We ran Boltzmann transport with scattering in proportion to the density of states (r2SCAN's bands fitted to HSE06's, with spin-orbit coupling) on cubic RuPo2 (space group Pa-3) (temperature: 600, bands: hse06, doping: 21) and found that its thermopower at 600 K for hole doping of 10²¹ cm⁻³ in the DOS scattering model is 94 μV K⁻¹.

We ran Boltzmann transport with scattering in proportion to the density of states (r2SCAN's bands fitted to HSE06's, with spin-orbit coupling) on stannite copper zinc silicon sulfide (temperature: 600, bands: hse06, doping: 21) and found that its thermopower at 600 K for hole doping of 10²¹ cm⁻³ in the DOS scattering model is 61 μV K⁻¹.